Calculated properties

compound	space group	system	method	remark	result
amorphous SiO$_{2}$ with a surface OH density of 4.1 nm⁻²	-	surface O atom (bonded to H and Si, and to B of the adsorbate; donating an H bond to O; 0.2 Å below the adsorbate-free surface's top heavy atom) beside intact adsorbed BCl3, coverage 0.69 per nm²	r2SCAN+rVV10	one small patch, and a learned potential made the glass; the surface is metastable, as it has a lower form	O–H bond length 1.08 Å; O–Si bond length 1.66 Å; surface–adsorbate O–B bond length 1.53 Å; r(H···O) as hydrogen-bond donor 1.35 Å
amorphous Al2O3 with 7.2 OH per nm²	-	surface O atom (bonded to H and 2 Al, and to Ta of the adsorbate; donating an H bond to O; 1.4 Å below the adsorbate-free surface's top heavy atom) beside intact adsorbed TaF5, coverage 0.90 per nm²	r2SCAN+rVV10	one small patch, and a learned potential made the glass; the surface is metastable, as it has a lower form; a bond of the surface opens	O–H bond length 0.99 Å; min. O-Al bond distance 1.82 Å; largest bond length d(O–Al) 1.90 Å; surface–adsorbate O–Ta bond length 2.67 Å; r(H···O) as hydrogen-bond donor 1.79 Å
hydroxylated ($\bar{1}$11) surface of monoclinic HfO$_{2}$ with 2.3 terminal and 2.3 bridging OH groups per nm²	-	surface O atom (bonded to H and Hf, and to In of the adsorbate; 0.1 Å above the adsorbate-free surface's top heavy atom) beside intact adsorbed InMe3, coverage 0.76 per nm²	r2SCAN+rVV10	-	O–H bond length 0.96 Å; O–Hf bond length 2.08 Å; surface–adsorbate O–In bond length 2.22 Å
hydroxylated wurtzite ZnO(0001), with 5.6 bridging OH per nm²	-	surface O atom (bonded to H and 2 Zn; donating an H bond to O; 0.2 Å above the adsorbate-free surface's top heavy atom) beside reacted EtOH (split into C2H5O (on Zn) and H (on O)), coverage 0.92 per nm²	r2SCAN+rVV10	the slab has an unscreened polarization field; other products may be lower	O–H bond length 0.97 Å; min. O-Zn bond distance 1.98 Å; largest bond length d(O–Zn) 2.06 Å; r(H···O) as hydrogen-bond donor 1.89 Å
pristine AlN(10$\bar{1}$0)	-	O atom (in OH; bonded to H, and to Al of the surface) of reacted H2O (split into OH (on Al) and H (on N)), coverage 1.08 per nm²	r2SCAN+rVV10	other products may be lower	O–H bond length 0.96 Å; adsorbate–substrate bond distance d(O–Al) 1.72 Å; vertical offset Δz from the highest non-H atom of the pre-adsorption surface 1.8 Å
amorphous InGaZnO$_{4}$ with a surface OH density of 6.9 nm⁻²	-	surface O atom (bonded to H and Ga, and to In of the adsorbate; donating an H bond to O; 1.7 Å below the adsorbate-free surface's top heavy atom) beside the adsorbed product of the step O-In(NMe2)2* + H2O → O-In(NMe2)(OH)* + HNMe2 (earlier: In(NMe2)3 monomer binds at O-H and loses NMe2 as HNMe2), coverage 0.86 per nm²	r2SCAN+rVV10	one small patch, and a learned potential made the glass; the surface is metastable, as it has a lower form; the product may have lower forms	O–H bond length 0.98 Å; O–Ga bond length 2.03 Å; surface–adsorbate O–In bond length 2.09 Å; r(H···O) as hydrogen-bond donor 1.80 Å
bare cubic TaN(100), distorted	-	O atom (in OH; bonded to H, and to Ta of the surface) of reacted acetic acid (split into C2H3O (on Ta) and OH (on Ta)), coverage 0.65 per nm²	r2SCAN+rVV10	the thin slab distorts; the surface is metastable, as it has a lower form; other products may be lower	O–H bond length 0.96 Å; adsorbate–substrate bond distance d(O–Ta) 1.95 Å; vertical offset Δz from the highest non-H atom of the pre-adsorption surface 1.5 Å
bare Si(100) in the p(2×2) buckled-dimer reconstruction	-	O atom (bonded to H and C) of intact adsorbed HCOOH, coverage 0.85 per nm²	r2SCAN+rVV10	at best metastable, as a reacted form is lower	O–H bond length 0.97 Å; O–C bond length 1.38 Å; vertical offset Δz from the highest non-H atom of the pre-adsorption surface 2.3 Å
diamond-cubic Ge	Fd-3m	interstitial H next to interstitial O, at the measured lattice, charge +1, C2 symmetry	PBEsol	-	defect bond length d_O-H from a single-k-point calculation in the 64-site supercell 0.995 Å
clean Cu(111)	-	O atom (bonded to 2 H, and to Cu of the surface) of intact adsorbed H2O, coverage 1.14 per nm²	r2SCAN+rVV10	-	O–H bond length 0.97 Å; adsorbate–substrate bond distance d(O–Cu) 2.21 Å; vertical offset Δz from the highest non-H atom of the pre-adsorption surface 2.3 Å
TiO$_{2}$(001) (anatase, hydroxylated, terminal OH at 4.7 nm⁻²)	-	surface O atom (bonded to H and 2 Ti; 1.1 Å below the adsorbate-free surface's top heavy atom) beside reacted MoF6 (split into F5MoO (with O from the slab, on Ti) and F (on Ti)), coverage 0.78 per nm²	r2SCAN+rVV10	the real surface's full reconstruction is left out; other products may be lower	O–H bond length 0.97 Å; min. O-Ti bond distance 1.91 Å; largest bond length d(O–Ti) 2.12 Å
hydroxylated MgO(111), with 13.1 bridging OH per nm²	-	surface O atom (bonded to H and 3 Mg; level with the surface's top heavy atom; one of 12 alike)	r2SCAN+rVV10	-	O–H bond length 0.95 Å; min. O-Mg bond distance 2.01 Å; largest bond length d(O–Mg) 2.02 Å
clean ($\bar{1}$11)-oriented monoclinic ZrO$_{2}$ surface	-	surface O atom (bonded to H and 2 Zr; 0.1 Å above the adsorbate-free surface's top heavy atom) beside reacted H2O2 (split into HO2 (on Zr) and H (on O)), coverage 0.75 per nm²	r2SCAN+rVV10	other products may be lower	O–H bond length 0.96 Å; min. O-Zr bond distance 2.18 Å; largest bond length d(O–Zr) 2.19 Å
clean Co(0001)	-	O atom (in OH; bonded to H, and to 3 Co of the surface; one of 2 alike) of reacted H2O2 (split into 2 × OH (on Co)), coverage 1.19 per nm²	r2SCAN+rVV10	other products may be lower	O–H bond length 0.96 Å; length of the shortest bond from oxygen to surface cobalt 1.95 Å; longest O–Co bond length to the surface 2.03 Å; vertical offset Δz from the highest non-H atom of the pre-adsorption surface 1.4 Å
4H-SiC(0001) with a full monolayer of hydrogen atop the surface silicon atoms	-	O atom (in H2O, which has no bond to the surface; bonded to 2 H; accepting an H bond from O) of reacted H2O2 (split into OH (with H from the slab, on Si) and H2O (with no bond to the surface)), coverage 1.02 per nm²	r2SCAN+rVV10	other products may be lower	O–H bond length 0.96 Å; length of the hydrogen bond accepted from oxygen, measured between H and the acceptor 1.75 Å; vertical offset Δz from the highest non-H atom of the pre-adsorption surface 3.6 Å
bare NiSi(010), in the setting Pnma, whose b is the shortest axis	-	O atom (bonded to H and C, and to Si of the surface; donating an H bond to O) of intact adsorbed hexafluoroacetylacetone (enol), coverage 0.89 per nm²	r2SCAN+rVV10	the thin slab distorts; the surface is metastable, as it has a lower form	O–H bond length 1.04 Å; O–C bond length 1.49 Å; adsorbate–substrate bond distance d(O–Si) 1.83 Å; r(H···O) as hydrogen-bond donor 1.50 Å; vertical offset Δz from the highest non-H atom of the pre-adsorption surface 1.5 Å
Ru(0001), with a quarter layer of O in hcp hollows (2×2)	-	O atom (bonded to H and C; donating an H bond to O) of intact adsorbed hexafluoroacetylacetone (enol), coverage 0.99 per nm²	r2SCAN+rVV10	-	O–H bond length 0.98 Å; O–C bond length 1.32 Å; r(H···O) as hydrogen-bond donor 1.91 Å; vertical offset Δz from the highest non-H atom of the pre-adsorption surface 2.4 Å